## hydroxylated monoclinic HfO2 (-111) facet with 2.3 terminal OH and 2.3 μ-OH groups per nm², surface O atom (bonded to 2 H and 2 Hf; donating an H bond to O; 0.5 Å below the adsorbate-free surface's top heavy atom) beside reacted SOCl2 (split into ClOS (on Hf and O) and Cl (on Hf)), coverage 0.76 per nm²
r²SCAN+rVV10 results
remark: other products may be lower
min. O-H bond distance: 0.98 angstrom
longest O–H bond length: 0.99 angstrom
min. O-Hf bond distance: 2.28 angstrom
longest O–Hf bond length: 2.47 angstrom
donated H-bond length (H···O): 1.74 angstrom